First-principles data

the He + Cr system (two neutral atoms in free space) (lowest electronic state obtained, classical binary collision, repulsive part of the potential only, energy in the centre-of-mass frame) was studied in scalar-relativistic MP2 (remark: not checked against measurements), where its transport cross section at 100 eV equals 1.22 Å², its transport cross section at 300 eV equals 0.568 Å², its transport cross section at 1000 eV equals 0.219 Å² and its transport cross section at 3000 eV equals 0.0721 Å².
Within CCSD(T)//ωB97X-D3(BJ), the reaction BHBr(g) → BBr(g) + H(g) (remark: not checked against measurements) is found to have a BDE at 0 K of 2.66 eV.
An In atom (bonded to 5 O and 1 H; to 6 O without the defect; 2.31 Å from the defect) at an O vacancy holding one H (charge -1; as H on metal; the missing O was bonded to 1 In, 2 Ga and 1 Zn; nearest metals Ga at 1.8 Å, Ga at 2.1 Å, In at 2.3 Å, Zn at 2.4 Å and In at 3.7 Å) in amorphous InGaZnO4 was studied in LAK on r2SCAN geometries (remark: such values missed their lab check, which had only other elements; a learned potential made the glass; metals trap two of the electrons, and in HSE06 such forms are almost never as stable as charge +1), where its indium-115 quadrupolar coupling C_Q equals 245 MHz.
hydrolytic Si–N scission by the acid H3O⁺(aq) in a Si(NHSiH3)2(NH2)-NH2 cluster representing silicon nitride (explicit solvation by 3 further H2O, 1 mol dm⁻³ etchant, associative mechanism as an alternative to the lowest route found) was studied in LC-ωPBE-D3(BJ)/SMD//B3LYP-D4 (remark: this method missed its lab check; ωB97M-V's Si-N barriers are far below those from measured etch rates), where its overall free-energy barrier ΔG‡ (25 °C, largest climb from the reactants or any earlier minimum) equals 25.6 kJ mol⁻¹.
Within r2SCAN + transition-state theory with r2SCAN vibrations, a silicon self-interstitial (Si_i) in tetragonal LaSi2 (space group I4_1/amd) (remark: this method missed its lab check on diffusion in compounds; a lower path may exist) is found to have a log10 of the basal-plane defect diffusion coefficient in cm²/s at 300 °C of -7.7.
the aqueous cleavage of the Ta-O bond of TaO(OH)2-OTaO(OH)2 (a cluster model of Ta2O5) by acid hydrolysis with H3O⁺ (no further explicit waters, etchant at 1 mol/L, hydrolysis) was studied in LC-ωPBE-D3(BJ)/SMD//B3LYP-D4 (remark: this method missed its lab check; includes the metal's uptake of water; the metal may hold too few waters; with so few waters the separated reactants lie too high, so the etchant seems too reactive; forms with a further bridge, which can be much lower, were left out), where its ΔG_RC relative to isolated reactants (T = 25 °C) equals -71.8 kJ mol⁻¹, its free energy barrier to Ta–O bond breaking measured from the isolated reactants at 25 °C equals -11.0 kJ mol⁻¹ and its free energy of the product complex with respect to the isolated reactants at 25 °C equals -19.7 kJ mol⁻¹.
Within rev-vdW-DF2//r2SCAN+rVV10, the etch step (*O)3SiF + HF(g) → (*O)2SiF2 + *OH (HF breaking the Si-O back bond, with a neighbouring group of the surface as the proton's relay) on amorphous SiO2 with 1.4 free OH per nm² (at the Si that starts bonded to F at 1.58, O at 1.62, O at 1.64 and O at 1.66 Å, whose 1.62 Å bond breaks, 1.45 nm² cell) (remark: not checked against measurements; one patch of a glass that a learned potential made; one site of one small amorphous model; the surface is metastable, as it has a lower form) is found to have a reactant adsorption energy (negative if bound) of -0.39 eV and a ΔE_rxn from isolated reactants to product of -0.99 eV.
an isolated pair of neutral Mn and Cs atoms (lowest electronic state found, positive if the Cs end is positive) was studied in scalar-relativistic r2SCAN, where its μ at 2.2 Å separation equals 6.07 D, its μ at 2.4 Å separation equals 6.38 D, its μ at 2.6 Å separation equals 6.53 D, its μ at 2.8 Å separation equals 6.72 D, its μ at 3 Å separation equals 7.00 D and its μ at 3.25 Å separation equals 7.44 D.
Be-alloyed rock-salt MgO containing 1 Be in place of Mg per 16 formula units ((001) film clamped to the lattice of TiN, space group Cm, pseudocubic axes a ≤ b, single domain at 0 K and fixed strain) was studied in r2SCAN+rVV10 with PBEsol's Born charges and ε∞ (remark: this method missed its lab check; r2SCAN+rVV10 misses the rise in permittivity seen in real (Be,Mg)O films), where its mean zero-frequency dielectric permittivity ε(0) equals 10.2, its out-of-plane static dielectric constant equals 9.00, its static dielectric constant along a equals 10.8, its static dielectric constant along b equals 10.8 and its c-axis static κ equals 9.00.
Within CCSD(T)//ωB97X-D3(BJ), the gas-phase dissociation Ga(Me-amd) → Ga + Me-amd (Me-amd: N,N'-dimethylacetamidinato) (remark: not checked against measurements) is found to have a BDE at 0 K of 3.70 eV.
Within r²SCAN, an O atom (bonded to 1 Ga and 2 Zn; to 1 In, 1 Ga and 1 Zn without the defect; 1.48 Å from the defect) at interstitial H (charge -1; as a hydroxyl; nearest metals Zn at 2.4 Å, Zn at 2.6 Å, Ga at 2.7 Å, In at 2.8 Å and In at 2.8 Å) in amorphous phase of In-Ga-Zn-O with 4:2:3 cation stoichiometry (remark: not checked against measurements; a learned potential made the glass; metals trap two of the electrons, and in HSE06 such forms are almost never as stable as charge +1; without the cell's charged background, about 0.2 eV higher per unit of positive charge; with the core hole its sign may differ) is found to have an O 1s binding energy shift in the initial-state approximation, relative to the O mean in the pristine film of 0.17 eV and an initial-state ΔBE(O 1s) vs. the same atom without the defect of 0.01 eV.
One Xe atom in fluorosilicate glass (SiOF) with 7 atomic percent fluorine (model composition Si36F8O68) (at the migration bottleneck of one model cell, inside a ring containing 10 Si and 10 O, centre 1.17 Å from the nearest atom of the guest-free glass, minimum guest–host distance 2.80 Å (Xe–F)) was studied in r2SCAN+rVV10 (remark: not checked against measurements; the glass is a bond-switching model), where its E_a for permeation (highest transition state on the easiest route through the glass vs. the free gas) equals 1.82 eV, its E_a for diffusion (highest transition state on the easiest route through the glass vs. the most stable site) equals 2.11 eV and its ZPE correction to the activation energy of permeation equals 0.01 eV.
Within LDA, the rutile polymorph of TiO2 ((110) film at +2% biaxial strain, space group Ima2, the ideal rutile cell's axes a ≤ b) (remark: not checked against measurements; functionals disagree on how polar it is; the cell is polar, so this may be a frozen ferroelectric's response; undoped rutile TiO2 comes out much too soft) is found to have an ionic polarization calculated from formal charges of 3.0 μC cm⁻².
An O atom (bonded to 4 In; 2.63 Å from the defect) at an O vacancy holding two H (charge +2; as one H on metal and a hydroxyl; the missing O was bonded to 4 In; nearest metals In at 2.0 Å, In at 2.3 Å, In at 2.4 Å, In at 3.0 Å and In at 3.7 Å) in amorphous In2O3 was studied in LAK on r2SCAN geometries (remark: such values missed their lab check; a learned potential made the glass), where its C_Q (e²qQ/h) of ¹⁷O equals 2.61 MHz.
CH2N* → CH2* + N* on Rh(111) was studied in r2SCAN+rVV10//rev-vdW-DF2 (remark: not checked against measurements; the slab's lower magnetic state isn't used), where its reaction energy relative to isolated adsorbed species, without coadsorbate interactions equals -0.13 eV.
Within RPBE//rev-vdW-DF2, the reaction Ir(acac)3* → Ir(acac)2* + acac* on Ir(111) precovered with 1.2 acac per nm² (1.61 nm² cell, acac: acetylacetonate) (remark: the barrier may be far too high, as the path may not begin at the reactant's lowest pose; DFT didn't follow the whole path; the reactant is unbound in this method, so this means little) is found to have a reaction barrier measured from the adsorbed reactant of 1.31 eV.